Simulation summary

[HISS] ordered MoS0.5SeTe0.5 (space group Cm), 2D sheet, 3-layer: calculated energy gap = 1.39 eV
[DFT (r2SCAN)] RhRaF6 (space group R-3m): a-axis length = 7.601 Å, cell parameter along the c axis = 7.332 Å, mass per unit volume = 6.016 g/cm^3, mean nearest-neighbor separation = 2.034 Å, shortest interatomic contact = 1.917 Å
[DFT (r2SCAN)] Ga2Mg3Si3N8 (space group P-4), neutral Ga monovacancy (V_Ga) (site 1 of 2), 32-atom simulation cell: average outward breathing displacement of the defect's nearest neighbours = 0.196 Å, largest displacement of a host atom = 0.199 Å
[hybrid DFT (HSE06)] Zr10AlSnSb4 (space group I422), Cd substituting for Sb, 12.5% Cd: mean density of states in a window of roughly ±0.4 eV centred on E_F = 0.528 states/eV per atom
[r2SCAN+D3(BJ)-ATM] Zr5Sc4(110) slab (space group I4/mmm), 20.2 Å slab: work function = 3.12 eV
[DFT (r2SCAN)] Ga2Mg (space group Fd-3m), neutral Mg monovacancy (V_Mg), 48-site supercell, μ_Ga at the Ga-rich limit: defect formation enthalpy ΔH_f = 0.40 eV
[HISS] H4NI (space group P4/nmm), 2D sheet, 2-layer: CBM effective mass = 0.40 m_e
[r2SCAN+D3(BJ)] RhSbSe4 (space group C2/m), 2D sheet, 1-layer slab: ionization potential = 5.83 eV
[DFT (r2SCAN)] TlBa2PCl2 (space group P-6m2): a-axis length = 4.498 Å, cell parameter along the c axis = 11.93 Å
[DFT (PBEsol)] SnGa2ZnSr (space group Imm2), neutral Sn self-interstitial (Sn_i), 25-atom supercell, elemental reference states: defect formation enthalpy ΔH_f = 2.88 eV
[DFT (PBEsol)] MoCa3O6 (space group R-3): cell volume per atom = 13.7 Å3/atom
[DFT (r2SCAN)] In4AlGaP4Sb2 (space group Cm): directional harmonic mean hole mass ⟨1/m_h*⟩⁻¹ = 0.149 m_e, energy relative to the composition-weighted average of In2AlP2Sb and In2GaP2Sb in their Imm2 forms = 0.248 meV/atom